First-principles data

SrPt2 in Fd-3m
functional: r2SCAN
calculated E_gap: 0.00 eV
measured: band gap 0 eV (C15, a metal, no gap)

Ba₂GaSbO₆ in Fm-3m, no. 225
functional: r²SCAN with spin-orbit coupling
Δ_SO (r2SCAN+SOC): 0.018 eV
r2SCAN spin splitting at the valence band maximum: 0.000 meV
r2SCAN Rashba coefficient α_R at the valence band maximum: 0.00 eV Å
conduction-band-edge spin splitting calculated with r²SCAN: 0.000 meV
Rashba parameter at the conduction band minimum (r2SCAN): 0.00 eV Å